DFT results

Calculations on Sn2PdLa5 in Pbam with r2SCAN yield an interband contribution to ε2 at 0.5 eV of 55, an interband contribution to ε2 at 0.75 eV of 45, an interband contribution to ε2 at 1 eV of 28, an interband contribution to ε2 at 1.25 eV of 24, an interband contribution to ε2 at 1.5 eV of 23 and an interband contribution to ε2 at 2 eV of 16.
With r2SCAN, we obtain for RhTaTi in C2/m an interband contribution to ε2 at 3 eV of 17 and an interband contribution to ε2 at 5 eV of 12.
Calculations on TaZrTe4 in P-3m1 with r2SCAN+rVV10 yield an interband contribution to ε2 at 0.5 eV of 20, an interband contribution to ε2 at 0.75 eV of 18, an interband contribution to ε2 at 1 eV of 24, an interband contribution to ε2 at 1.25 eV of 18, an interband contribution to ε2 at 1.5 eV of 9.5 and an interband contribution to ε2 at 2 eV of 6.4.
Calculations on Al3Rh2Hf3 in P-62m with r2SCAN yield an interband contribution to ε2 at 0.5 eV of 49, an interband contribution to ε2 at 0.75 eV of 43, an interband contribution to ε2 at 1 eV of 45, an interband contribution to ε2 at 1.25 eV of 44, an interband contribution to ε2 at 1.5 eV of 33 and an interband contribution to ε2 at 2 eV of 25.
Calculations on Sc2LaS4 in Cmcm with r2SCAN yield an interband contribution to ε2 at 3 eV of 0.71 and an interband contribution to ε2 at 5 eV of 8.1.
With r2SCAN+rVV10, we obtain for BiPdSr in Pnma an interband contribution to ε2 at 3 eV of 12 and an interband contribution to ε2 at 5 eV of 5.5.
Calculations on ZrNi4Ga3 in R-3m with r2SCAN yield an interband contribution to ε2 at 0.5 eV of 114, an interband contribution to ε2 at 0.75 eV of 47, an interband contribution to ε2 at 1 eV of 32, an interband contribution to ε2 at 1.25 eV of 18, an interband contribution to ε2 at 1.5 eV of 13 and an interband contribution to ε2 at 2 eV of 15.
With r2SCAN, we obtain for Rh2Nb2Ti3 in I4/mmm an interband contribution to ε2 at 0.5 eV of 104, an interband contribution to ε2 at 0.75 eV of 67, an interband contribution to ε2 at 1 eV of 62, an interband contribution to ε2 at 1.25 eV of 51, an interband contribution to ε2 at 1.5 eV of 41 and an interband contribution to ε2 at 2 eV of 21.
Calculations on AgAu5Bi in P4/mmm with r2SCAN yield an interband contribution to ε2 at 0.5 eV of 104, an interband contribution to ε2 at 0.75 eV of 61, an interband contribution to ε2 at 1 eV of 39, an interband contribution to ε2 at 1.25 eV of 27, an interband contribution to ε2 at 1.5 eV of 17 and an interband contribution to ε2 at 2 eV of 13.
Calculations on Pd3Mo in I4/mmm with r2SCAN yield an interband contribution to ε2 at 0.5 eV of 51, an interband contribution to ε2 at 0.75 eV of 43, an interband contribution to ε2 at 1 eV of 38, an interband contribution to ε2 at 1.25 eV of 42, an interband contribution to ε2 at 1.5 eV of 41 and an interband contribution to ε2 at 2 eV of 39.
With r2SCAN, we obtain for Ba2BiZnO6 in Fm-3m an interband contribution to ε2 at 3 eV of 1.9 and an interband contribution to ε2 at 5 eV of 1.3.
Calculations on Mg2RhAu in Fm-3m with r2SCAN yield an interband contribution to ε2 at 3 eV of 12 and an interband contribution to ε2 at 5 eV of 3.3.
With r2SCAN, we obtain for LaMgTl in P-62m an interband contribution to ε2 at 0.5 eV of 25, an interband contribution to ε2 at 0.75 eV of 39, an interband contribution to ε2 at 1 eV of 37, an interband contribution to ε2 at 1.25 eV of 38, an interband contribution to ε2 at 1.5 eV of 34 and an interband contribution to ε2 at 2 eV of 29.
Calculations on RhMo2Ti8 in C2/m with r2SCAN yield an interband contribution to ε2 at 0.5 eV of 92, an interband contribution to ε2 at 0.75 eV of 55, an interband contribution to ε2 at 1 eV of 43, an interband contribution to ε2 at 1.25 eV of 39, an interband contribution to ε2 at 1.5 eV of 34 and an interband contribution to ε2 at 2 eV of 24.
With r2SCAN+U+rVV10, we obtain for CrTl2Br4 in I4/mmm an interband contribution to ε2 at 0.5 eV of 3.0, an interband contribution to ε2 at 0.75 eV of 2.6, an interband contribution to ε2 at 1 eV of 0.87, an interband contribution to ε2 at 1.25 eV of 0.38, an interband contribution to ε2 at 1.5 eV of 0.17 and an interband contribution to ε2 at 2 eV of 0.33.
Calculations on FeMnN2 in I-42d with r2SCAN yield an interband contribution to ε2 at 0.5 eV of 53, an interband contribution to ε2 at 0.75 eV of 26, an interband contribution to ε2 at 1 eV of 21, an interband contribution to ε2 at 1.25 eV of 15, an interband contribution to ε2 at 1.5 eV of 12 and an interband contribution to ε2 at 2 eV of 14.
With r2SCAN, we obtain for GaAgCa in P-6m2 an interband contribution to ε2 at 0.5 eV of 8.9, an interband contribution to ε2 at 0.75 eV of 9.2, an interband contribution to ε2 at 1 eV of 19, an interband contribution to ε2 at 1.25 eV of 17, an interband contribution to ε2 at 1.5 eV of 24 and an interband contribution to ε2 at 2 eV of 9.7.
Calculations on Sn2Cr in Fddd with r2SCAN yield an interband contribution to ε2 at 0.5 eV of 102, an interband contribution to ε2 at 0.75 eV of 78, an interband contribution to ε2 at 1 eV of 56, an interband contribution to ε2 at 1.25 eV of 49, an interband contribution to ε2 at 1.5 eV of 38 and an interband contribution to ε2 at 2 eV of 28.
With r2SCAN, we obtain for Mo3W2V3 in Immm an interband contribution to ε2 at 0.5 eV of 93, an interband contribution to ε2 at 0.75 eV of 52, an interband contribution to ε2 at 1 eV of 42, an interband contribution to ε2 at 1.25 eV of 39, an interband contribution to ε2 at 1.5 eV of 33 and an interband contribution to ε2 at 2 eV of 27.
With r2SCAN, we obtain for LaAuN in P4/nmm an interband contribution to ε2 at 3 eV of 7.3 and an interband contribution to ε2 at 5 eV of 7.8.
Calculations on AlCa2Si in P2_1/m with r2SCAN yield an interband contribution to ε2 at 0.5 eV of 4.5, an interband contribution to ε2 at 0.75 eV of 5.3, an interband contribution to ε2 at 1 eV of 9.8, an interband contribution to ε2 at 1.25 eV of 11, an interband contribution to ε2 at 1.5 eV of 16 and an interband contribution to ε2 at 2 eV of 16.
Calculations on FrKSb3 in Fmmm with r2SCAN+rVV10 yield an interband contribution to ε2 at 0.5 eV of 6.1, an interband contribution to ε2 at 0.75 eV of 4.3, an interband contribution to ε2 at 1 eV of 8.2, an interband contribution to ε2 at 1.25 eV of 9.3, an interband contribution to ε2 at 1.5 eV of 2.9 and an interband contribution to ε2 at 2 eV of 3.6.
With r2SCAN, we obtain for Sr2IrB10 in Pbam an interband contribution to ε2 at 3 eV of 7.1 and an interband contribution to ε2 at 5 eV of 5.4.
Calculations on RhPdCuZn in F-43m with r2SCAN yield an interband contribution to ε2 at 3 eV of 11 and an interband contribution to ε2 at 5 eV of 5.3.
Calculations on Rh2SmGe2 in I4/mmm with r2SCAN yield an interband contribution to ε2 at 3 eV of 11 and an interband contribution to ε2 at 5 eV of 9.2.
With r2SCAN, we obtain for PdAu3Al2 in C2/m an interband contribution to ε2 at 3 eV of 9.6 and an interband contribution to ε2 at 5 eV of 5.5.
Calculations on GeI3Br4 in Amm2 with r2SCAN+rVV10 yield an interband contribution to ε2 at 0.5 eV of 0.00, an interband contribution to ε2 at 0.75 eV of 0.00, an interband contribution to ε2 at 1 eV of 0.00, an interband contribution to ε2 at 1.25 eV of 0.06, an interband contribution to ε2 at 1.5 eV of 0.10 and an interband contribution to ε2 at 2 eV of 0.30.
With r2SCAN, we obtain for LaYNi2Ge2 in P-3m1 an interband contribution to ε2 at 3 eV of 7.4 and an interband contribution to ε2 at 5 eV of 8.2.
Calculations on TaZrCeN3 in P2_1/m with r2SCAN yield an interband contribution to ε2 at 0.5 eV of 46, an interband contribution to ε2 at 0.75 eV of 40, an interband contribution to ε2 at 1 eV of 33, an interband contribution to ε2 at 1.25 eV of 23, an interband contribution to ε2 at 1.5 eV of 19 and an interband contribution to ε2 at 2 eV of 13.
With r2SCAN, we obtain for ScTiIr2 in P4/mmm an interband contribution to ε2 at 3 eV of 19 and an interband contribution to ε2 at 5 eV of 14.
With r2SCAN, we obtain for Pd3Ca4Si in Pmm2 an interband contribution to ε2 at 0.5 eV of 44, an interband contribution to ε2 at 0.75 eV of 38, an interband contribution to ε2 at 1 eV of 25, an interband contribution to ε2 at 1.25 eV of 21, an interband contribution to ε2 at 1.5 eV of 18 and an interband contribution to ε2 at 2 eV of 12.
With r2SCAN, we obtain for MoTa7 in C2/m an interband contribution to ε2 at 3 eV of 18 and an interband contribution to ε2 at 5 eV of 16.